compound  symmetry  system  experimental value  functional  result
KRu2P2 (potassium ruthenium phosphide)  I4/mmm  -  -  DFT-PBE  theoretical density 4.87 g/cm3; E_coh per atom 4.91 eV atom⁻¹; electronic DOS g(E_F) 0.47 per eV per atom
Ac2PtAg intermetallic  Pmc21  -  -  DFT-r2SCAN  theoretical density 10.64 g/cm3; energy relative to competing phases 41 meV atom⁻¹; E_coh per atom 4.65 eV atom⁻¹; electronic DOS g(E_F) 0.71 per eV per atom
ScGeSbO6  P321  -  -  DFT-r2SCAN  theoretical density 5.67 g/cm3; energy relative to competing phases 33 meV atom⁻¹; E_coh per atom 5.33 eV atom⁻¹
TmNi2Si2 (thulium nickel silicide)  I4/mmm  -  -  DFT-r2SCAN  theoretical density 7.90 g/cm3; energy relative to competing phases -57 meV atom⁻¹; electronic DOS g(E_F) 0.59 per eV per atom
Ir2GaBi2 intermetallic  P-3m1  -  -  DFT-r2SCAN  theoretical density 12.40 g/cm3; energy relative to competing phases 148 meV atom⁻¹; E_coh per atom 4.39 eV atom⁻¹; electronic DOS g(E_F) 0.75 per eV per atom
Bi2Si3O9  P63/m  -  -  DFT-r2SCAN  theoretical density 5.56 g/cm3; energy relative to competing phases 3 meV atom⁻¹; E_coh per atom 5.60 eV atom⁻¹
Sc2Cu4Si4H  P4mm  no spin  -  DFT-r2SCAN  theoretical density 5.17 g/cm3; E_coh per atom 4.40 eV atom⁻¹; electronic DOS g(E_F) 0.229 per eV per atom
cubic Laves phase LaAl2  Fd-3m  -  density = 4.74 g/cm³ (X-ray density)  DFT-r2SCAN  theoretical density 4.76 g/cm3; energy relative to competing phases -65 meV atom⁻¹; E_coh per atom 4.25 eV atom⁻¹; electronic DOS g(E_F) 0.62 per eV per atom
BaAlO(BO3)  Cccm  -  -  DFT-r2SCAN  theoretical density 3.60 g/cm3; energy relative to competing phases 13 meV atom⁻¹; E_coh per atom 6.41 eV atom⁻¹
Be2AlCN  P63/mmc  -  -  DFT-r2SCAN  theoretical density 2.91 g/cm3; energy relative to competing phases 113 meV atom⁻¹; E_coh per atom 5.43 eV atom⁻¹
LaSnTe3  P21/c  -  -  DFT-PBEsol  theoretical density 6.94 g/cm3; electronic DOS g(E_F) 0.12 per eV per atom
Rb3GdO3 (rubidium gadolinium oxide)  C2/m  -  -  DFT-r2SCAN  theoretical density 4.52 g/cm3; energy relative to competing phases 58 meV atom⁻¹; E_coh per atom 4.14 eV atom⁻¹
Na2MgF4 (sodium magnesium fluoride)  I4/mmm  -  -  DFT-r2SCAN  theoretical density 2.80 g/cm3; energy relative to competing phases 59 meV atom⁻¹; E_coh per atom 4.35 eV atom⁻¹
Zn2GaSe3Br  P1  -  -  r2SCAN+rVV10  theoretical density 5.03 g/cm3; E_coh per atom 3.10 eV atom⁻¹
Na16W5Mo3O32 (sodium tungsten molybdenum oxide)  Cmm2  -  -  DFT-r2SCAN  theoretical density 4.63 g/cm3; energy relative to competing phases 0 meV atom⁻¹; E_coh per atom 5.25 eV atom⁻¹
KZnP (potassium zinc phosphide)  P63/mmc  -  -  r2SCAN+rVV10  theoretical density 3.16 g/cm3; energy relative to competing phases -103 meV atom⁻¹; E_coh per atom 2.64 eV atom⁻¹
trimolybdenum heptaantimonide  Im-3m  -  -  DFT-r2SCAN  theoretical density 8.51 g/cm3; energy relative to competing phases 1 meV atom⁻¹; E_coh per atom 3.47 eV atom⁻¹; electronic DOS g(E_F) 0.90 per eV per atom
Na2BaO2 (sodium barium oxide)  P-3m1  -  -  DFT-r2SCAN  theoretical density 4.25 g/cm3; energy relative to competing phases 4 meV atom⁻¹; E_coh per atom 3.89 eV atom⁻¹
Li2MoN2 (lithium molybdenum nitride)  P63/mmc  -  -  DFT-r2SCAN  theoretical density 5.26 g/cm3; E_coh per atom 4.47 eV atom⁻¹
YNiP (yttrium nickel phosphide)  I41md  -  -  DFT-r2SCAN  theoretical density 5.88 g/cm3; energy relative to competing phases 7 meV atom⁻¹; E_coh per atom 5.38 eV atom⁻¹; electronic DOS g(E_F) 0.46 per eV per atom
ThSi2-type BaGe2  I41/amd  -  density = 5.6 g/cm³ (alpha-ThSi2 type, high-pressure phase, measured density)  DFT-PBE  theoretical density 5.45 g/cm3; energy relative to competing phases 26 meV atom⁻¹; E_coh per atom 3.64 eV atom⁻¹; electronic DOS g(E_F) 0.40 per eV per atom
BaSc2Cu7 intermetallic  R-3m  -  -  DFT-r2SCAN  theoretical density 5.82 g/cm3; energy relative to competing phases 115 meV atom⁻¹; E_coh per atom 3.82 eV atom⁻¹; electronic DOS g(E_F) 0.50 per eV per atom
La2Ni2As  Cmcm  -  -  r2SCAN+rVV10  theoretical density 7.21 g/cm3; E_coh per atom 5.01 eV atom⁻¹; electronic DOS g(E_F) 0.557 per eV per atom
cubic perovskite caesium magnesium fluoride  -  -  -  DFT-r2SCAN  theoretical density 4.82 g/cm3; energy relative to competing phases 48 meV atom⁻¹; E_coh per atom 4.46 eV atom⁻¹